DFT results

Y2VO5 [C2/c] / r2SCAN+U with independent particles and r2SCAN+U's gap / electronic permittivity by independent particles: 4.24 / absorption coefficient at 589 nm: 0.00 per μm / limiting solar efficiency of a film 30 nm thick: 1.15 %
Cu4O3 [I41/amd] / r2SCAN+U with independent particles and r2SCAN+U's gap / electronic permittivity by independent particles: 6.86 / absorption coefficient at 589 nm: 22.17 per μm / limiting solar efficiency of a film 50 nm thick: 14.5 %